Simulation summary

We ran DFT-HSE06 on a Cu interstitial in delafossite YCuO2 in R-3m and found that its trap level E_t − E_v (+/0) is 2.70 eV, its trap depth E_c − E_t (+/0) is 1.21 eV, its trap level E_t − E_v (0/−) is 3.11 eV and its trap depth E_c − E_t (0/−) is 0.81 eV.
We ran DFT-r2SCAN on the (001) Pr(HF)(BF4)2F surface in P21/m (terminated by half a plane of F, with F beneath) and found that its outward displacement of the outermost F atoms relative to the slab centre is 0.62 Å.
When N on O's site next to a vacancy of O in α-SnO in P4/nmm is calculated with DFT-r2SCAN, the E(d = 3.81 Å) − E(nearest pair) for q = +1 (lowest found) is 0.12 eV and the E(d = 4.94 Å) − E(nearest pair) for q = +1 (lowest found) is 0.37 eV.
When the (013) La4As3O4 surface in Amm2 (O-terminated, with O and As beneath and, on the other side, terminated by 2 O, with 2 As beneath) is calculated with DFT-r2SCAN, the surface energy averaged over both terminations is 0.69 J/m^2 and the tensile surface stress averaged over both faces and all in-plane directions is 1.0 N/m.
We ran DFT-HSE06 on H at an interstitial site in B in Pnnm (remark: further charges may be stable) and found that its trap level E_t − E_v (+/−) is 2.16 eV and its trap depth E_c − E_t (+/−) is 0.06 eV.
When a neutral vacancy on the Cd sublattice in CdS in P63mc (Wyckoff 2b, x = 1/3, y = 2/3, z = 0.25, under cadmium-rich conditions) is calculated with r²SCAN+rVV10, the change in net magnetic moment is 0.0 μB.
When the (001) surface of C24H28Nd2O26 in P-1 (ending in O over H and HO, from the bulk band edges) is calculated with DFT-HSE06 (remark: 4f levels left out), the valence band maximum below the vacuum level is 5.92 eV.
When the (011) Ba3Al2N4 surface in Pnna (terminated by half a plane of N, with half a plane of Al, half a plane of N and Ba beneath, from the bulk band edges) is calculated with DFT-HSE06, the valence band maximum below the vacuum level is 2.64 eV.
We ran r²SCAN+rVV10 on a neutral vacancy on the S sublattice in MgCd4S5 in I-4 (Wyckoff position 2c at (0, 0.5, 0.25), S-rich limit) and found that its energy of formation is 2.93 eV.
We ran r²SCAN+rVV10 with HSE06 band edges on an I atom occupying a Te lattice site in Cu2ZrTe3 in C2/m (4i site at (0.42, 0, 0.64)) and found that its trap level E_t − E_v (+/0) is 0.24 eV and its trap depth E_c − E_t (+/0) is 0.06 eV.
When a vacancy of Hf next to interstitial H in monoclinic HfO2 in P21/c is calculated with DFT-r2SCAN, the metastable trap level E_t − E_v (−/2−) is 1.10 eV and the metastable trap level E_t − E_v (2−/3−) is 0.82 eV.
We ran DFT-r2SCAN on the (121) orthorhombic-I ZrO2 surface in Pbca (O-terminated, with 4 O beneath) and found that its outward displacement of the outermost O atoms relative to the slab centre is -0.09 Å.
We ran r²SCAN with HSE06 band edges on a vacancy on the Se sublattice in Cu3PSe4 in I-42m (in the growth regime where the defect forms most readily) (remark: further charges may be stable) and found that its formation energy (charge 0, Fermi level at VBM) is 1.21 eV.
We ran DFT-r2SCAN on the (100) surface of MgFeIr4Ga2 in P4/mmm (ending in FeIr2Ga over MgIr2Ga and, on the other side, ending in MgIr2Ga over FeIr2Ga) and found that its surface energy averaged over both terminations is 2.10 J/m^2 and its tensile surface stress averaged over both faces and all in-plane directions is 3.9 N/m.
When Br migration by the interstitial mechanism in SrTiO3 in I4/mcm (tetragonal, charge +1) is calculated with DFT-HSE06 (remark: The lowest form's or the saddle's largest moves, in the smaller cell and then in HSE06, add up to over 0.8 Å, so HSE06's value is less sure), the ΔE_m for 3D migration is 1.38 eV.
We ran DFT-r2SCAN on a neutral vacancy on the Nb sublattice in BaNb7O9 in P4/mmm (Wyckoff position 1d at (0.5, 0.5, 0.5), in the Nb-rich limit) and found that its energy of formation is 1.72 eV.
We ran r²SCAN+rVV10 with HSE06 band edges on a Se antisite on the Zn site in MgZnSe2 in Cm (2a (0.75, 0, 0.25)) (remark: further charges may be stable) and found that its ZPL energy for hole capture by the -2 charge state is 1.95 eV, its reorganisation energy λ for hole capture by a centre of charge -2 is 0.43 eV, its avg. phonon energy (h⁺ capture at q = -2) is 23 meV, its S (Huang–Rhys, lower bound) for h⁺ capture at q = -2 is 18.3, its classical barrier height E_b for nonradiative h⁺ capture at q = -2 is 1.34 eV and its emission peak energy for radiative hole capture in charge state -2 is 1.52 eV.
When a vacancy on the Mg sublattice in MgHf2O5 in Cmcm is calculated with r²SCAN with HSE06 band edges, the zero-phonon line for electron capture in charge state -1 is 4.20 eV, the reorganization energy for electron capture by the q = -1 defect is 1.64 eV, the avg. phonon energy (e⁻ capture at q = -1) is 53 meV, the lower-bound estimate of the Huang–Rhys parameter S for electron trapping in charge state -1 is 31.0, the classical CC-diagram barrier to nonradiative electron trapping by a defect of charge -1 is 0.99 eV and the emission maximum assuming radiative electron capture by a center of charge -1 is 2.56 eV.
When the (001) NbO2 surface in C2/m (NbO3-terminated, with Nb beneath) is calculated with DFT-r2SCAN, the WF is 2.50 eV.
When a Ti atom occupying a Ta lattice site in ZnTa2O6 in P42/mnm is calculated with r²SCAN with HSE06 band edges, the number of unpaired electrons per defect of charge +1 is 0.00, the number of unpaired electrons per defect of charge -1 is 0.00 and the number of unpaired electrons per defect of charge -2 is 1.
When the (100) InO surface in I4/mmm (InO-terminated, with InO beneath, from the bulk band edges) is calculated with DFT-r2SCAN, the EA is 3.89 eV.
When a vacancy on the S sublattice in PtP2S6 in C2 (4c site (0.24, 0.84, 0.24)) is calculated with r²SCAN+rVV10 with HSE06 band edges (remark: further charges may be stable), the ZPL energy for hole capture by the -1 charge state is 1.20 eV, the reorganisation energy λ for hole capture by a centre of charge -1 is 0.19 eV, the avg. phonon energy (h⁺ capture at q = -1) is 32 meV, the S (Huang–Rhys, lower bound) for h⁺ capture at q = -1 is 5.8, the classical barrier height E_b for nonradiative h⁺ capture at q = -1 is 1.38 eV and the emission peak energy for radiative hole capture in charge state -1 is 1.01 eV.
When a Sr atom occupying a Rb lattice site in Rb2Pt3S4 in Fmmm is calculated with r²SCAN+rVV10 with HSE06 band edges (remark: further charges may be stable), the number of unpaired electrons per defect of charge +1 is 0.00 and the number of unpaired electrons per defect of charge 0 is 1.
We ran DD-RSH-CAM on a vacancy on the Al sublattice in MgTiIrAl in F-43m and found that its trap level E_t − E_v (0/−) is 0.01 eV, its trap depth E_c − E_t (0/−) is 1.43 eV, its trap level E_t − E_v (−/2−) is 0.04 eV, its trap depth E_c − E_t (−/2−) is 1.40 eV, its trap level E_t − E_v (2−/3−) is 0.10 eV and its trap depth E_c − E_t (2−/3−) is 1.35 eV.
When Mg on Sc's site in ScF3 in Pm-3m is calculated with DFT-HSE06 (remark: further charges may be stable), the trap level E_t − E_v (0/−) is 0.98 eV and the trap depth E_c − E_t (0/−) is 7.82 eV.
When the (100) Ca3Si2P4 surface in P21/c (terminated by Ca (out of CaSi), with half a plane of P, Si, 2 Ca, Si (out of CaSi) and P beneath) is calculated with DFT-r2SCAN, the γ_surf is 1.09 J/m^2.
We ran r²SCAN with HSE06 band edges on Lu vacancy in Lu2Ge2O7 in P-1 (site 2i at 0.23 0.45 0.24, in the growth that favours it most) (remark: further charges may be stable) and found that its midgap formation energy is 2.54 eV.
When the (001) K3NbS4 surface in Pnma (S-terminated, with 2 K beneath, from the bulk band edges) is calculated with r²SCAN+rVV10, the EA is 1.50 eV.
We ran DFT-r2SCAN on the (112) La2Ni4SnSb3 surface in P-4m2 (NiSb-terminated, with La2Ni2SnSb beneath) and found that its mean of the two principal surface stresses (tension positive) is 0.1 N/m.
We ran r²SCAN+rVV10 with HSE06 band edges on a Se antisite on the Hg site in Hg4BeSe5 in I-4 (in the growth regime where the defect forms most readily) (remark: further charges may be stable) and found that its formation energy (charge +2, Fermi level at VBM) is 0.86 eV, its formation energy (charge +1, Fermi level at VBM) is 1.01 eV and its formation energy (charge 0, Fermi level at VBM) is 1.20 eV.
We ran DFT-r2SCAN on the (01-12) NaSr3NbO6 surface in R-3c (terminated by half a plane of NaSr, with O beneath) and found that its mean of the two principal surface stresses (tension positive) is 0.3 N/m.
When a vacancy on the Si sublattice in clinoenstatite (MgSiO3) in P21/c (Wyckoff site 4e at 0.46, 0.16, 0.25, growth conditions giving the lowest defect formation energy) is calculated with r²SCAN with HSE06 band edges (remark: further charges may be stable), the formation energy (charge +2, Fermi level at VBM) is 3.80 eV, the formation energy (charge +1, Fermi level at VBM) is 4.38 eV, the formation energy (charge 0, Fermi level at VBM) is 6.14 eV, the formation energy (charge -1, Fermi level at VBM) is 9.38 eV, the formation energy (charge -3, Fermi level at VBM) is 14.98 eV and the formation energy (charge -4, Fermi level at VBM) is 18.98 eV.